We ran r²SCAN on rhombohedral AlGaAsSb (R3m, rhombohedral) ((0001) in-plane biaxial strain of -3%) and found that its unit-cell edge length a is 4.071 Å, its c is 20.86 Å, its volumetric mass density is 4.883 g cm⁻³, its mean NN distance is 2.492 Å, its minimum first-shell coordination distance d_min of Al is 2.454 Å and its distance from Al to its farthest first-shell neighbor is 2.575 Å.
We ran SG4 on Ga4NAs3 (Cm) and found that its formation energy per atom is -0.2 eV atom⁻¹.
We ran r2SCAN+D3(BJ) on monoclinic RhNaRb2I4Br2 (C2/m, monoclinic) and found that its mean electronic dielectric constant ε∞ is 3.961 and its directionally averaged long-wavelength refractive index is 1.990.
We ran r²SCAN on monoclinic AgZnAu10 (C2/m, monoclinic) and found that its density of states within about 0.4 eV of the Fermi energy is 0.269 states/eV per atom, its highest Γ-point phonon frequency of the simulation cell is 155.7 cm-1 and its formation energy referenced to the Cmmm phases of Au5Ag and Au5Zn is -0.445 meV/atom.
We ran PBEsol on RuGa2 (Fddd) and found that its mean atomic volume is 14 A^3/atom.
When hexagonal HgZnAg8Sr2 (P-6m2, hexagonal) is calculated with HSE06, the mean atomic volume is 22 A^3/atom.
We ran HSE06+D3(BJ) on monoclinic InSbSeTe2 (C2/m, monoclinic) ([010] axis strained uniaxially by +1%) and found that its mean atomic volume is 28 A^3/atom.
When tetragonal Ag3ScSr2 (P4/mmm, tetragonal) is calculated with PBEsol, the bulk modulus is 46 GPa.
We ran HSE06 on In4NPAs2 (I-4) and found that its mean atomic volume is 24 A^3/atom.
When MgCuF4 (P21/c) is calculated with HSE06 (remark: doubtful), the CBM effective mass is 7.69 m_e.
We ran HSE06 on Ba2LaRuO6 (R-3) (remark: not the ground state; without LO-TO splitting) and found that its ω_max(Γ) is 760 cm-1.
We ran LDA on Ga4AlPAs4 (R3m) (-1.5% biaxial strain in the (0001) plane) and found that its calculated minimum direct energy gap is 0.649 eV.
We ran r²SCAN on hexagonal LiNa2P (P6_3/mmc, hexagonal) and found that its CBM effective mass is 0.20 m_e.
When orthorhombic Cu3La2Ge (Pmm2, orthorhombic) is calculated with r²SCAN, the λ is 0.482 and the 300 K electron mean free path is 4.665 nm.
When tetragonal OsO2 (P4_2/mnm, tetragonal) (+3.6% [110]/[001] shear strain) is calculated with HISS, the density of states within about 0.2 eV of the Fermi energy is 0.119 states/eV per atom.
We ran HSE06 on KHg2InSe4 (I222) and found that its bulk modulus is 15 GPa.